Computed values

Formula & Symmetry & Case & Method & Remark & Result \\
\hline
InZn₂Mg₃ & P4/mmm & (1 1 0) slab, 6.9 Å thick & r2SCAN+SOC & doubtful & DOS within ~0.2 eV of EF 0.313 states/eV per atom \\
CoLaN₃ & P1̄ & (1 0 0) slab, 16.2 Å thick & HISS+SOC & - & calculated band gap 1.97 eV \\